Calculated properties

r²SCAN+rVV10 with HSE06 band edges gives a vacant Ca site in Ba2CaBi2 in Cmc2_1, no. 36 a ZPL (e⁻ capture at q = -1) of 0.85 eV.

r²SCAN predicts that the (121) facet of olivine-type Ca2SiS4 (S termination above 2 S) has a shift of the outer S atoms toward the vacuum, relative to the slab midplane of -0.40 angstrom.

r²SCAN+U predicts that the (110) surface of Sr2MnGaO5 in Ima2 (ending in half a plane of Mn over SrO) has a surface energy γ of 1.3 J m⁻².

r²SCAN predicts that the (100) facet of PbZrO3 in Amm2, no. 38 (half a plane of PbO termination above ZrO2, from the bulk band edges) has an IP of 5.9 eV.

PBE0 gives a Ga–S defect pair (Ga_Al–S_N) in AlN an association energy (Ga_Al^0 + S_N^+ → (Ga_Al-S_N)^+, > 0 is attractive) of 0.13 eV and an association energy (Ga_Al^0 + S_N^0 → (Ga_Al-S_N)^0, > 0 is attractive) of 0.24 eV.

r²SCAN predicts that the (01-12) facet of takedaite (Ca3(BO3)2) (O termination above Ca, from the bulk band edges) has an IP of 5.9 eV.

HSE06 predicts that the (10-10) facet of SrAs2O6 in P6_3/mcm, no. 193 (2 O termination above As, from the bulk band edges) has an IP of 10.0 eV.

r²SCAN with HSE06 band edges predicts that O-site N in Ca3WO6 in R-3, no. 148 (site 18f at 0.03 0.18 0.9) has a full width at half maximum of the emission band at room temperature for electron capture at charge 0 of 0.74 eV.

r²SCAN with HSE06 band edges predicts that P-site N in Cu2P7 in C2/m, no. 12 (site 8j at 0.12 0.34 0.17, in the growth that favours it most) has a defect formation energy of the 0 charge state for EF at the valence band edge of 1.54 eV, a defect formation energy of the -1 charge state for EF at the valence band edge of 2.73 eV and a defect formation energy of the -2 charge state for EF at the valence band edge of 4.10 eV.

r²SCAN predicts that the (001) facet of Pd4Se in P-42_1c, no. 114 (half a plane of Se termination above 2 Pd) has a surface energy γ of 1.2 J m⁻².

r²SCAN+rVV10 gives 3R-NbSe2 a μ_Nb of 0.54 μ_B.

r²SCAN gives the (101) facet of RbAlF4 in P4/mbm, no. 127 (half a plane of F termination above half a plane of F, RbAl, 2 F, 2 F and RbAl) a calculated forbidden gap width at the crystal surface of 7.13 eV.